DFT results

- tetragonal scheelite BiVO₄ in I4₁/a, no. 88: r2SCAN crystal density 7.06 g/cm3, formation energy with respect to competing phases -61 meV atom⁻¹, crystal binding energy relative to isolated atoms 5.17 eV/atom [measured: BiVO4 (pucherite, Pbcn): density = 6.57 g/cm³ (calculated from X-ray cell)]
- CuCoO₂ delafossite, no spin: r²SCAN+U crystal density 6.54 g/cm3
- RbSbTeO₆ in Imma, no. 74: r2SCAN crystal density 5.42 g/cm3, formation energy with respect to competing phases -87 meV atom⁻¹, crystal binding energy relative to isolated atoms 4.03 eV/atom
- GeSi2O6 in P32: r2SCAN crystal density 3.20 g/cm3, formation energy with respect to competing phases 28 meV atom⁻¹, crystal binding energy relative to isolated atoms 5.95 eV/atom